Computed values

rev-vdW-DF2 predicts that the band of the Si-O stretch of OH bonded to Si (mixed with the motion of the slab's own bonds; the 3rd highest in wavenumber of 3 such; one mode per cell) at the reacting site after the step O-H* + HfCl4 → O-HfCl3* + HCl on α-quartz SiO₂(10-10) with a vicinal silanol density of 7.6 nm⁻² (1.3 nm² surface cell) (remark: such values missed their lab check in r2SCAN+rVV10; the product may have lower forms) has a harmonic wavenumber of 841 1/cm.
r²SCAN ΔSCF on r²SCAN+rVV10 geometries gives an O atom (in C3CoNO4; bonded to C; O-C 1.13 Å) of reacted Co(CO)3(NO) (split into C2CoNO3 (on Ir) and CO (on Ir and O)) on Ir(111)-(2×2)-O (θ = 1/4, fcc sites) (adsorbed at a surface density of 0.98 × 10¹⁴ per cm²) (remark: its lab check passed, but had no case like this; other products may be lower; a charge-transfer final state, so the main line may lie higher) a binding energy of the O 1s photoemission line (zero at the Fermi level, calibrated using one measured line) of 532.84 eV.
r2SCAN predicts that an O atom (bonded to 2 In and 2 Zn; 3.45 Å from the defect) at an O vacancy (charge +2; the missing O was bonded to 1 In and 3 Zn; nearest metals Zn at 2.0 Å, Zn at 2.2 Å, Zn at 2.5 Å, In at 2.6 Å and In at 3.3 Å) in amorphous oxide of In and Zn in the atomic ratio 1:5 (remark: such values missed their lab check; a learned potential made the glass; the sign means little, as η is near 1) has a ¹⁷O C_Q of 1.06 MHz and a quadrupole asymmetry parameter η of 0.91.
DD-PBE0 on HSE06 geometries gives the complex formed by N at the O position and Zr at the Hf position in m-HfO₂ (charge 0, spin 1/2, on the O site with 3 Hf at a mean 2.08 Å, about C1 symmetry, nucleus: O with 3 Hf at 2.04 to 2.14 Å, 2.8 Å from the atom with the most spin) (remark: this charge is never the stable one) a ¹⁷O A_iso of -8.56 MHz, an A_dip(¹⁷O) (A∥ = A_iso + 2A_dip) of -5.34 MHz, a nuclear quadrupole coupling constant of ¹⁷O of -0.68 MHz and a net spin within the atom's Voronoi cell of 0.031 electrons.
LC-ωPBE gives Si dangling-bond defect backed by Ge, O and Si, one each, near the interface of HfO₂/SiO₂ on Si₀.₅Ge₀.₅(001) strained to Si (0.7 Å into the Si0.5Ge0.5 from interface 1, the upper (001) face of Si0.5Ge0.5 against SiO2, total charge 0, reaction: Si• + NH3 → Si-NH2 + H) (remark: one path at one site in one model; the molecule starts bonded to another atom; the released atom ends up bonded, not free; more than one step, with one saddle converged; not checked against measurements) an E_a (forward) of 3.05 eV.
HISS + one-dimensional multiphonon theory with HSE06 coupling gives a vacancy of In next to interstitial F in bixbyite In2O3 (space group Ia-3) (on the In site with 6 O neighbours at a mean 2.19 Å, net spin 2 μB at charge 0 and 1 μB at charge -1) (remark: the same atoms are lower as another defect; one charge is never the lowest (negative U); the host also self-traps holes; from an extrapolated curve; other routes probably dominate; such values missed their lab check badly, and real capture can be far faster) a direct multiphonon hole capture cross-section at room temperature, charge state -1 of 4.8e-16 cm².
PBEsol on HSE06 geometries predicts that the complex formed by F at the O position and Zn at the Al position in α-Al₂O₃ (space group R-3c, no. 167) (charge +1, spin 1/2, about C1 symmetry, nucleus: Zn with 4 O at 1.88 to 2.17 Å, part of the defect, 2.4 Å from the atom with the most spin) has a zinc-67 nuclear quadrupole coupling constant (NQCC) of 33.7 MHz and a net spin within the atom's Voronoi cell of 0.059 electrons.
PBEsol gives wurtzite AlN alloyed with Ca and Ti at 8.33% and 8.33% of the cation sites, respectively ((0001) film, -3% biaxial strain, Al₄₀Ca₄Ti₄N₄₈ SQS cell, homogeneous polarization switching via the h-BN-like structure) (remark: the same calculation in r2SCAN+rVV10 missed its lab check; real films switch at far lower fields) an intrinsic coercive field for forward switching, from the steepest slope of the energy path of 43.4 MV/cm and a backward-switching intrinsic E_c, from the steepest gradient of the energy–polarization path of 41.5 MV/cm.
r2SCAN gives an unsupported 1.28-nm-thick nanosheet with (0001) faces, made of WC (space group P-6m2, no. 187) (9 atomic layers, W-terminated on both sides, ordered N adlayer of 6.8 atoms/nm² on the top surface, T = 300 K, transport along [11-20], projected onto atomic spheres) a ballistic conductance projected onto layer 6 from the top (C), normalised to the total of 1.2 %, a ballistic conductance projected onto layer 7 from the top (W), normalised to the total of 10.1 %, a ballistic conductance projected onto layer 8 from the top (C), normalised to the total of 2.7 % and a ballistic conductance projected onto layer 9 from the top (W), normalised to the total of 25.9 %.
r²SCAN+rVV10 gives a gain peak (mostly the Si-H stretch of SiH bonded to three Si; the lower in wavenumber of 2 such) in the infrared difference spectrum (after less before, reacting groups only, field normal to the surface, 20 cm-1 line width) of the step Ga(CH3)3(g) → Ga(CH3)2* + CH3* (at two bonded surface atoms (bare Si and bare Si)) on Si(110) covered with hydrogen except at the reacting site (1.3 nm² surface cell) (remark: not checked against measurements; the product may have lower forms) a gain in integrated IR intensity per cell, taken as that of one line of matching height of 12 km/mol.
RPBE//r²SCAN+rVV10 gives the reaction Ti(NMe2)4 → Ti(NMe2)3* + NMe2* (dissociative adsorption) on Ti(0001) clean surface (1.19 nm² supercell) (remark: not checked against measurements; its electronic state is in doubt; r2SCAN+rVV10's magnetism here may be an artefact) an energy of the product relative to the separated reactants of 0.00 eV and a product energy referenced to the separated reactants, at the energetically preferred site found of 0.05 eV.
rev-vdW-DF2//r²SCAN+rVV10 gives the removal of one surface atom as PO(g) on initially clean InP(110) after adsorption of 16.3 O atoms per nm² (1.47 nm² supercell) (remark: not checked against measurements; a rebuilt layer, which a real surface needn't reach; an upper bound) a removal energy at the easiest site found, with any ligands taken from the surface of 5.11 eV.
r²SCAN+rVV10 gives antipolar orthorhombic HfO₂ (space group Pbca) doped with La on 12.5% of cation sites and compensating vacancies on 3.12% of O sites, dopants filling successive adjacent cation planes stacked along the polar-phase c axis (variable-cell relaxation to zero stress, Hf₂₈La₄O₆₂ supercell) (remark: not checked against measurements) a pseudocubic lattice parameter, shortest axis of 5.082 Å, a middle pseudocubic lattice parameter of 5.147 Å and a longest pseudocubic lattice constant of 5.243 Å.
optB88-vdW//rev-vdW-DF2 gives the reaction Hf(N(CH3)2)3Cp(NH)* → Hf(HN(CH3)2)(N(CH3)2)2CpN* on Hf/N-terminated HfN(100) (remark: the same calculation in rev-vdW-DF2 missed its lab check) an activation energy from the adsorbed reactant of 2.86 eV.
transition-state theory on ωB97M-V//r²SCAN+rVV10 predicts that the reaction Ge-H* + ZrCl4 → Ge-ZrCl3* + HCl (ligand exchange on a hydrogen-ended surface) on H-terminated Ge(100)-(2×1) with one H per dimer atom (1.28 nm² supercell) (remark: not checked against measurements; the products lie above the transition state) has a log10(k/s⁻¹) from the adsorbed state at 300 °C of -1.0 and a log10(k/s⁻¹) from the adsorbed state at 400 °C of 1.1.
PBEsol ΔSCF on r²SCAN+rVV10 geometries gives a C atom (bonded to O and 2 C; one of 2 alike) of intact adsorbed 2,2,6,6-tetramethyl-3,5-heptanedione (enol) on clean Cu(111) surface (adsorbed at a surface density of 0.67 × 10¹⁴ per cm²) (remark: its lab check passed, but had no case like this) a binding energy of the C 1s photoemission line (zero at the Fermi level, calibrated using one measured line) of 285.83 eV.
binary-encounter-Bethe (BEB) theory on G0W0 levels//ωB97X-D3(BJ) predicts that gaseous ZnEt(SMe) (name: ethyl(methanethiolato)zinc) (remark: this method missed its lab check) has a maximum total electron ionization cross section σ_max of 16.6 Å².
G0W0@ωB97X-D3(BJ)//ωB97X-D3(BJ) predicts that gaseous Sn(OMe)3 (name: trimethoxotin) (remark: not checked against measurements) has an ionisation energy of occupied level 7, counted from the highest, degenerate levels grouped of 12.0 eV, an ionisation energy of occupied level 8, counted from the highest, degenerate levels grouped of 12.4 eV, an ionisation energy of occupied level 9, counted from the highest, degenerate levels grouped of 14.6 eV, an ionisation energy of occupied level 10, counted from the highest, degenerate levels grouped of 14.7 eV, an ionisation energy of occupied level 11, counted from the highest, degenerate levels grouped of 15.3 eV and an ionisation energy of occupied level 12, counted from the highest, degenerate levels grouped of 15.6 eV.
PBEsol ΔSCF on HSE06+D3(BJ) geometries predicts that a Si atom (bonded to 4 O at 1.55 to 1.66 Å; 1.6 Å from the defect's centre; 2.4 Å into the amorphous SiO2 from the interface) at an O dangling bond (backed by one Si) (charge -1; 1.5 Å into the amorphous SiO2 from the interface) in a stack of single-layer MoS₂ with an amorphous SiO₂ overlayer (remark: atoms' shifts narrowly missed their lab check; one small model of the interface; the frozen core made Si's shifts 12% too large in test molecules) has a core-level shift (CLS) of Si 2p from its mean binding energy inside the pristine (defect-free) amorphous SiO₂ of -2.11 eV, a Si 2p core-level shift in the initial-state approximation, relative to the average for atoms inside the amorphous SiO₂ in the absence of the defect of -1.86 eV and a final-state relaxation component of the silicon 2p photoemission shift from the average line inside the amorphous SiO₂ before the defect is introduced of -0.25 eV.
r²SCAN with HSE06 band edges predicts that Co at the Ta position in B-Ta₂O₅ (remark: less sure for a partly filled d or f shell; the host's gap is unsure; this method missed its lab check) has a (+3/0) transition level above the valence band of 1.02 eV, a (+3/0) transition level below the conduction band of 3.72 eV, a (-2/-3) triple acceptor level above the valence band of 2.75 eV and a (-2/-3) triple acceptor level below the conduction band of 1.99 eV.
r2SCAN gives a Ga atom (bonded to 4 O; 3.95 Å from the defect) at interstitial H (charge -1; as a hydroxyl; nearest metals Ga at 2.4 Å, Ga at 2.4 Å, Ga at 2.5 Å, Ga at 3.0 Å and Ga at 3.2 Å) in amorphous Ga2O3 (remark: not checked against measurements; a learned potential made the glass; metals trap two of the electrons; without the cell's charged background, about 0.2 eV higher per unit of positive charge; with the core hole its sign may differ) an initial-state gallium 1s core-electron binding energy minus its mean value in the film without defects of 0.00 eV and a change in the atom's initial-state Ga 1s binding energy on introducing the defect of 0.06 eV.
DD-PBE0 on HSE06 geometries gives the complex formed by Fe at the Ga position and P at the N position in GaN (charge 0, spin 5/2, about C3v symmetry, nucleus: P with 3 Ga at 2.22 Å and 1 Fe at 2.25 Å, part of the defect, 2.25 Å from the atom with the most spin) (remark: the isotropic part lacks core polarization) an isotropic ³¹P hyperfine coupling constant of 63.5 MHz and a ³¹P dipolar HFC A_dip (A∥ = A_iso + 2A_dip) of 11.3 MHz.
HSE06 on r²SCAN geometries gives InGaZnO₄ (space group R3m) doped with 1.4×10²¹ cm⁻³ Re on 11.1% of the Ga sites (host crystal with unmixed Ga and Zn layers at its undoped r2SCAN lattice constants, regularly spaced neutral dopants on sites with mirror symmetry only, without spin-orbit effects) (remark: not checked against measurements; another form is close in energy, and other methods may prefer it) a first moment of the minority-spin Re d-derived conduction-band level, measured from the VBM of 5.53 eV, a bottom of the minority-spin Re d level in the conduction band above the valence band edge of 5.27 eV, an upper band edge of the Re d level (minority spin) in the CB above the VB edge of 5.75 eV, a filling fraction of the minority-spin Re d level resonant with the conduction band of 0.0 % and a Re character of the minority-spin Re d resonance in the conduction band of 71 %.
r2SCAN gives Zr at the Zn position in zincblende ZnS (space group F-43m, no. 216) a Bader charge on Zr for defect charge state q = +2 of 2.15 e, a Bader charge on Zr for defect charge state q = +1 of 1.86 e and a Bader charge on Zr for defect charge state q = 0 of 1.52 e.